[r2SCAN+rVV10] amorphous Sb39Se40Te21 (remark: a learned potential made the glass): mass density ρ_m = 5.465 g/cm^3, Young's modulus (Y) = 20.1 GPa, average bond length = 2.736 Å, ΔE_f = -0.126 eV atom⁻¹
[r2SCAN+rVV10] glassy Si0.69Y0.19Al0.12OxNy (N/(N+O) = 0.18) (remark: a learned potential made the glass): mass density ρ_m = 3.150 g/cm^3, Young's modulus (Y) = 112 GPa, mean cationic coordination number ⟨CN⟩ = 4.50, average bond length = 1.860 Å, ΔE_f = -2.78 eV atom⁻¹
[r2SCAN+rVV10] glassy Al0.66Lu0.2Y0.14O1.5 (remark: a learned potential made the glass): mass density ρ_m = 4.851 g/cm^3, Young's modulus (Y) = 122 GPa, mean cationic coordination number ⟨CN⟩ = 5.02, average bond length = 1.994 Å, ΔE_f = -3.42 eV atom⁻¹
[r2SCAN+rVV10] glassy Ti0.5Al0.3Hf0.2O1.85 (remark: a learned potential made the glass): mass density ρ_m = 5.056 g/cm^3, Young's modulus (Y) = 144 GPa, mean cationic coordination number ⟨CN⟩ = 5.57, average bond length = 1.947 Å, ΔE_f = -3.37 eV atom⁻¹